First-principles data

Zr6ZnBiSb in P-6; optB88-vdW (remark: doubtful: it includes the strain energy of another functional's geometry); energy of mixing ΔE_mix (reference states: Zr₆ZnSb₂ and Zr₆ZnBi₂, both in space group P6̄2m) 0.252 meV/atom